Calculated properties

With vdW-DF, we obtain for rhombohedral Li2TaNbO6 (lithium tantalum niobium oxide) in R-3 a bulk modulus of 137 GPa.
Calculations on AsI3 in P-31m with PET-OMAD-S+D3(BJ) (machine-learned potential) yield a bulk modulus of 18 GPa.
With PET-OMAD-S (machine-learned potential), we obtain for rhombohedral VMoN2 (vanadium molybdenum nitride) in R-3m a bulk modulus of 320 GPa.
With GFN1-xTB (tight binding), we obtain for trigonal Ga3PAs2 in P3m1 (in the In3PAs2 lattice) a bulk modulus of 27 GPa.
Calculations on CoPd2Ni3 in C2 with EAM (force field) yield a bulk modulus of 148 GPa.
With PET-OMat-S+D3(BJ) (machine-learned potential), we obtain for Sb2Te3 in R-3m a bulk modulus of 26 GPa. Experimentally, it has a bulk modulus of 44.8 GPa (single crystal).
With PET-MAD-S 1.6 (machine-learned potential), we obtain for SnGe2Te3 in P3m1 a bulk modulus of 27 GPa.
Calculations on wurtzite CdTe in P63mc with GGA-PBEsol yield a bulk modulus of 42 GPa. As measured, CdTe (F-43m) has a bulk modulus of 42.1 GPa.
Calculations on cubic Li-Ta-Ru compound LiTaRu2 in Fm-3m (in the LiWRu2 lattice) with MACE-MPA-0 (machine-learned potential) yield a bulk modulus of 218 GPa.
With MEAM (force field), we obtain for orthorhombic Co-Cu compound Co7Cu3 in Amm2 a bulk modulus of 188 GPa.
Calculations on tetragonal Mn-Pd-Pt-Co compound MnPdPtCo in P4mm with MACE-MPA-0 (machine-learned potential) (remark: doubtful: it relaxed to a cell whose proportions differ from the given one's by over 8%) yield a bulk modulus of 153 GPa.
Calculations on rhombohedral InGaSe2 (indium gallium selenide) in R3m with PET-MAD-S 1.6+D3(BJ) (machine-learned potential) yield a bulk modulus of 31 GPa.